formula	symmetry	system	method	remark	result
LaYPt2B2N2	P4mm	-	rev-vdW-DF2	-	N(E) within ~0.2 eV of EF 0.269 states/eV per atom
V3Fe5	R32	on the lattice of Mn3Fe5	r²SCAN	doubtful	N(E) within ~0.2 eV of EF 0.571 states/eV per atom
cubic CrCo2Zn	No. 225	-	GGA-PBEsol	-	N(E) within ~0.2 eV of EF 1.216 states/eV per atom; average Fermi velocity 1.231 10⁵ m/s; degree of spin polarisation around EF 90.50 %; modulus of rigidity (Hill average) 59.84 GPa; Hill-averaged Young's modulus 165.2 GPa; stiffness matrix element C11 251.8 GPa
orthorhombic SrIrNi	No. 74	-	r²SCAN	-	N(E) within ~0.2 eV of EF 0.682 states/eV per atom
Mo4GaC2As	P-6m2	-	LDA	-	N(E) within ~0.2 eV of EF 0.608 states/eV per atom
Cu	-	+2% uniaxial strain along [110]	HISS	-	N(E) within ~0.2 eV of EF 0.210 states/eV per atom; average Fermi velocity 15.53 10⁵ m/s
rhombohedral Ga3AlP2Sb2	No. 160	on the lattice of Ga3AlP2As2	GGA-PBEsol	-	N(E) within ~0.2 eV of EF 0.079 states/eV per atom
β-ZrSi	Cmcm	+2.4% uniaxial strain along [010]	r²SCAN+SOC	-	N(E) within ~0.2 eV of EF 0.274 states/eV per atom; average Fermi velocity 5.277 10⁵ m/s; energy difference ΔE with respect to the unstrained lattice 9.251 meV atom⁻¹; uniaxial stress σ (positive in tension) 6.853 GPa